DFT results

Q: What does r²SCAN give for a neutral oxygen vacancy in cubic barium zinc tungstate (space group #225) (40-atom supercell)?
A: The mean outward shift of the defect site's first shell of neighbours is -0.365 Å and the largest shift of a host atom is 0.736 Å.

Q: What does GGA-PBE give for bismuth at the titanium position (site 1 of 2) in orthorhombic ordered Zr0.2Ti0.8N (space group #71) (x_Bi = 25%)?
A: The lattice constant a is 3.144 Å, the lattice constant b is 4.532 Å, the lattice constant c is 16.32 Å, the mean distance from the doped site to its 6 nearest neighbours is 2.401 Å and the change in volume per atom is 14.48 %.

Q: What does GGA-PBEsol give for the (10-11) surface of Rb2O (space group R-3m) (10.9 Å film) (remark: doubtful: it includes the strain energy of another functional's geometry)?
A: The surface energy is 0.21 J/m².

Q: What does r²SCAN+D3(BJ)-ATM give for the (010) surface of monoclinic Cu2GeS3 (space group Cc) (17.0 Å film)?
A: The electron affinity is 4.44 eV.

Task: estimate the PW91 result for a (110)-oriented antifluorite dilithium oxide surface (11.5 Å thick) (remark: doubtful: it includes the strain energy of another functional's geometry).
Answer: surface energy 0.92 J/m²

Task: estimate the GGA-PBE result for kesterite-type CZGeSe (remark: doubtful: it includes the strain energy of another functional's geometry).
Answer: formation energy -0.31 eV per atom

When AlN (P63mc) is measured, the electron affinity is 1.9 eV.
Q: What does optB86b-vdW give for a (10-10)-oriented wurtzite aluminium nitride surface (16.3 Å thick)?
A: The electron affinity is 3.07 eV.

Q: What does rev-vdW-DF2 give for monoclinic BiSb3S6 (space group #8)?
A: The calculated band gap is 0.33 eV.

Q: What does LDA give for hexagonal AlBNP (space group #187) (remark: doubtful: the gap is so narrow that the bands may be crossed or inverted)?
A: The calculated band gap is 0.12 eV.

Q: What does GGA-PBE give for a (100)-oriented monoclinic Na2LiCo3O6 surface (space group #12) (18.9 Å thick)?
A: The electron affinity is 2.53 eV.

Task: estimate the GGA-PBE result for a (11-20)-oriented rhombohedral CoCu surface (space group #166) (8.6 Å thick).
Answer: work function 3.90 eV

Q: What does GGA-PBE give for a two-dimensional crystal of lutetium tritelluride?
A: The lattice constant a is 4.305 Å, the mean distance to the nearest neighbour is 3.085 Å, the height between the outermost atoms is 9.033 Å and the mean distance from Lu to its 9 nearest neighbours is 3.225 Å.

Task: estimate the GGA-PBEsol result for cubic scandium(III) fluoride (remark: doubtful).
Answer: hole mass (harmonic mean over directions) 3.374 m_e

Task: estimate the LDA result for the (111) surface of diamond-cubic Ge (space group Fd-3m) (6.6 Å film, hydrogen-capped).
Answer: surface energy relative to the bulk and H2 molecules 0.160 J/m²

Task: estimate the EAM (force field) result for trigonal CoPdNi (space group #156).
Answer: elastic constant C44 49.05 GPa, Poisson's ratio (Hill average) 0.344, longitudinal speed of sound in a polycrystal 4.873 km/s, transverse speed of sound in a polycrystal 2.377 km/s and elastic Debye temperature 342.1 K

Task: estimate the GGA-PBEsol result for a (10-10)-oriented delafossite copper scandium oxide surface (space group #166) (3.7 Å thick).
Answer: work function 4.52 eV

Task: estimate the GGA-PBE result for a (100)-oriented tetragonal Pb3STe2 surface (space group #139) (11.1 Å thick) (remark: doubtful: it includes the strain energy of another functional's geometry).
Answer: surface energy 0.22 J/m²

Q: What does PET-MAD-S 1.6+D3(BJ) (machine-learned potential) give for monoclinic GaAl2As2P (space group #8)?
A: The formation energy is -0.58 eV per atom.

Q: What does LDA give for a two-dimensional crystal of monoclinic ZrSnSSe3 (space group #8) (1 layer thick)?
A: The cleavage energy is 0.21 J/m².

Task: estimate the GGA-PBE result for a (100)-oriented tetragonal strontium hafnium oxide surface (8.6 Å thick) (remark: doubtful: it includes the strain energy of another functional's geometry).
Answer: surface energy 1.25 J/m²

Q: What does GGA-PBEsol give for a neutral native beryllium interstitial in trigonal Be2YTaSi2 (space group #164) (24-atom supercell, elemental reference states)?
A: The formation energy is 2.28 eV.

Q: What does GGA-PBEsol give for a neutral lanthanum vacancy in NaCl-type lanthanum monoarsenide (La-rich case, periodic cell with 32 atoms) (remark: doubtful: it includes the strain energy of another functional's geometry)?
A: The formation energy is 6.74 eV.

Q: What does GGA-PBE give for a neutral Co vacancy (next to 6 Co, 1 Ge and 6 Si) in Co4GeSi3 (space group R3) (32-atom cell)?
A: The mean outward shift of the defect site's first shell of neighbours is -0.033 Å and the largest shift of a host atom is 0.122 Å.

Task: estimate the GGA-PBEsol result for the (11-20) surface of InBPSb (space group P3m1) (7.8 Å film).
Answer: electron affinity 4.00 eV